DFT results

Q: What does r2SCAN+rVV10 give for the O$_\text{i}$[0] defect in orthorhombic FeAs$_2$O (Pmc2$_1$) (32 atoms/cell)?
A: The net μ$_{spin}$ per cell is 0.000 μB and the highest spin moment of any atom is 3.317 μB.